Calculated properties

Calculations on TaNbMo6 (P4/mmm, tetragonal) with DFT-r2SCAN yield an absorption of a small sphere in water (400 to 700 nm) of 10 μm²/μm³ and an absorption of a small sphere in water (700 to 1350 nm) of 3.6 μm²/μm³.
Calculations on Pt2As (P6_3/mmc, hexagonal) with DFT-r2SCAN yield a bulk modulus of 188 GPa.
Calculations on Rb2PbMnCl6 (Fm-3m) with DFT-HSE06 yield a calculated band gap of 4.0 eV.
Calculations on Cs2HfW3O12 (C2, monoclinic) with DFT-r2SCAN yield a nearest neighbours (W–O) of 1.80 Å, a nearest neighbours (Hf–O) of 2.06 Å and a nearest neighbours (Cs–O) of 3.12 Å.